Computed values

crystal; system; theory; remark; electron barrier height for polarization directed away from the interface [eV]; n-type SBH (polarization into the interface) [eV]; hole Schottky barrier height with polarization pointing away from the interface [eV]; hole injection barrier at the electrode to which the polarization points [eV]
short-circuited TiN(111)/Hf0.5Zr0.5O2(001)/TiN(111) capacitor with a polar Pca2_1 film and Ti-terminated electrodes; ordered-alloy film 8 cation planes thick, rock-salt TiN strained to match it, abrupt single-domain model, polarization from the cubic fluorite reference, top interface with W taking the metal sites of the electrode's first plane, P pointing toward the top interface; PBEsol on r²SCAN+rVV10 geometries; the same calculation in HSE06 missed its lab check; 0.79; 1.38; 3.25; 2.66